Formula; Space group; Method; Remark; net magnetic moment μ [μ_B/atom]
D023 HfAl3; -; r2SCAN; -; 0.0
Zn2TiON2; No. 4; r2SCAN; -; 0.0
Mg2VCl6; C2/m; r²SCAN+U+rVV10; -; 0.0
CsK2PrSb2O6; No. 164; r²SCAN+rVV10; 4f moments left out; 0.0
Ho5Ni2Bi; No. 140; r2SCAN; 4f moments left out; 0.0
Fe5Ga2Si; No. 12; r2SCAN; -; 1.6
YPd2O4; No. 88; r2SCAN; -; 0.0
ZrTa3C4; No. 166; r2SCAN; -; 0.0